Compound; Space group; Case; Functional; Remark; Theoretical Eg [eV]
V3S4Se2; P3m1; -; HSE06+D3(BJ); doubtful; 0.23
MgTiAg₄; No. 65; uniaxially strained by -1.5% along [100]; hybrid DFT (HSE06); -; 0.00
uranium nitride chloride; No. 129; -; OFR2; doubtful; 0.00
LaFeGa3; I4mm; -; MS-B86bl; -; 0.00
RbCu4Bi3; P4/mmm; -; WC; -; 0.00
C₅H₅BrIN; No. 11; -; rVV10; -; 2.06
ordered Na₀.₇₅Li₀.₂₅Se; No. 38; -; hybrid DFT (HSE06); -; 2.33
SrCaCd4Al4N8; P1; -; hybrid DFT (HSE06); -; 1.76
Zr₄CrAlN₂; No. 187; -; r²SCAN-L; doubtful; 0.00
ordered TaSe₀.₂₅S₂.₇₅; No. 6; -; DFT (r2SCAN); doubtful: the gap is so narrow that the bands may be crossed or inverted; 0.13
C₁₆H₁₂O₂Se₉; No. 2; -; r²SCAN+D3(BJ); -; 1.23
TiPtS₂Se₂; No. 164; -; hybrid DFT (HSE06); -; 0.33
MnCoPt2Ni2; P2/m; -; hybrid DFT (HSE06); -; 0.00
TiSn₃S₈; No. 166; -; PBEsol0; -; 2.06
Cr₂MoVN₄; No. 187; (0001) plane strained biaxially by -2.25%, remaining dimensions unchanged; hybrid DFT (HSE06); -; 0.00
Al3S4; C2/m; -; r²SCAN+D4; -; 0.00